* monoclinic zirconium(IV) oxide, substitutional F on the O site neighboring F at an interstitial site (F_O–F_i), charge +1, spin 1/2, on the O site with 3 Zr at a mean 2.09 Å, about C1 symmetry, nucleus: Zr with 7 O at 2.06 to 2.27 Å, 2.16 Å from the atom with the most spin: r2SCAN on HSE06 geometries (remark: the isotropic part is numerically unsure by about 3 MHz; the isotropic part lacks core polarization; in a test radical the isotropic part was over 25% off the all-electron value) ⁹¹Zr isotropic hyperfine coupling constant 9.80 MHz